Simulation summary

GGA-PBEsol predicts that FeCo4Ni3 in P3m1 (+5.4% shear strain between [11-20] and [1-100]) has a mean distance to the nearest neighbour of 2.395 Å, a shortest distance from Ni to its first shell of neighbours of 2.395 Å and a longest distance from Ni to its first shell of neighbours of 2.509 Å.
GGA-PBEsol gives Na6Se2O8FCl in Fm-3m a lowest optical phonon at the zone centre (negative if imaginary) of 57.85 cm⁻¹.
HSE06@PBE predicts that MgZnGe2O6 in R3 (on the lattice of MgZnSn2O6) has a theoretical smallest direct gap of 3.362 eV.
GGA-PBE predicts that BaPd2SbBi in Pmm2 (-2.4% biaxial strain in the (001) plane) has a density of states within about 0.2 eV of the Fermi level of 0.558 states/eV per atom, an energy relative to the unstrained cell of 7.380 meV/atom and a mean in-plane stress, positive in tension of -1.988 GPa.
MACE-MPA-0 (machine-learned potential) predicts that CsAgGe2Cl6 in P4/mmm has an energy of formation of -1.0 eV per atom.
revTPSS gives ordered In₀.₅Al₀.₅Sb in P4̄m2, tetragonal (+2% biaxial strain in the (110) plane) a hole mass (harmonic mean over directions) of 0.081 m_e, an energy relative to the unstrained cell of 4.908 meV/atom and a mean in-plane stress, positive in tension of 1.264 GPa.
In the lab, unstrained NiMnSb (cubic, F-43m) shows a saturation moment per atom of 1.31 μB. GGA-PBEsol predicts that half-Heusler NiMnSb in F-43m (+2.4% uniaxial strain along [001], other dimensions held) has a net moment of 1.3 μB per atom.
r²SCAN gives Ni₂CuSn in Pm3̄m, cubic a density of states within about 0.4 eV of the Fermi level of 0.575 states/eV per atom.